DFT results

Sn₂Ge₃SiC₂ in Pm
functional: HSE
remark: doubtful: it includes the strain energy of another functional's geometry
mixing energy relative to Ge₅SiC₂ and Sn₅SiC₂ in the Pm structure: 11.40 meV atom⁻¹